According to optB88-vdW, a (010)-oriented ordered NbAs0.5P0.5 surface [#44] (6.8 Å thick film) has a DOS within ~0.2 eV of E_F of 0.646 states/eV per atom.
According to hybrid DFT (HSE06), Cl_O in Cs3CuO [#194] (substitution level 1/6) (remark: doubtful) has a total magnetic moment per cell of 1 μ_B.
According to DFT (LDA), Hf_Y (site 1 of 3) in YScN2 [#156] (substitution level 1/9) has a unit-cell parameter a of 3.265 Å, a c-axis lattice parameter of 15.95 Å, a mean dopant–neighbour distance over the 6 closest atoms of 2.225 Å and a volume change per atom of -1.272 %.
At the DFT (PBE) level, P_C in Hf2CN [#166] (6.25% P-doped) shows a DOS within ~0.4 eV of E_F of 0.205 states/eV per atom.
According to DFT (PBE), ordered Ga0.5Al0.5Sb0.25As0.75 [#160] has a Γ-point frequency of the computational cell's topmost phonon branch of 352.4 cm-1.
According to DFT (PBE), the (0001) surface of hcp Sc [P63/mmc] (10.3 Å film) has a surface formation energy of 1.27 J/m^2.
According to HSE06@PBE, a (110) film of GaAs (about 8 Å thick) has a computed minimum direct energy gap of 1.969 eV.
At the DFT (PBEsol) level, AuCuAl2 [#11] shows a shortest interatomic distance of 2.439 Å.
According to HSE06@PBE, Mg2ZnO3 [#164] (biaxial ε_∥ = +1.2% in (0001) ∥ {111}_cubic) has a computed width of the largest electronic gap close to E_F of 5.170 eV and a computed occupied-unoccupied gap of 5.170 eV.
At the PET-MAD-S 1.6 (machine-learned potential) level, the (100) surface of WTa [Cmmm] (12.8 Å film) shows a surface formation energy of 3.51 J/m^2.
According to DFT (PBEsol), Hg_Al in AlBN2 [#26] (25% Hg-doped) (remark: doubtful: the moment doesn't fit the electron count, so bands are partly filled on this k-mesh) has a total magnetic moment per cell of 0.787 μ_B and a maximum site-projected spin moment of 0.148 μ_B.
According to PBE+D3(BJ), a 2D form of CuSnO2 [#99] (1-layer) has a mean nearest-neighbor separation of 2.024 Å, a distance between the outermost atomic planes of 1.559 Å and a unit-cell parameter a of 3.825 Å.
According to PET-OMat-S (machine-learned potential), a (001)-oriented NaCl-type barium monoselenide surface (16.4 Å thick film) has a surface formation energy of 0.29 J/m^2.
According to DFT (r2SCAN), neutral V_N (site 3 of 4) in ordered Ta0.375Nb0.625N [#6] (32-atom cell, μ_i = μ_i(pure element)) (remark: doubtful: it includes the strain energy of another functional's geometry) has a defect formation enthalpy ΔH_f of 3.08 eV.
At the PBE+D3(BJ) level, neutral Nb_Mo in MoNbS4 [#187] (-1.2% biaxial (0001) strain, 24-atom supercell, elemental reference states) shows a defect formation enthalpy ΔH_f of -0.42 eV.
At the r²SCAN+rVV10 level, LuScAu2Sn2 [#115] shows a V/N of 23.0 A^3/atom.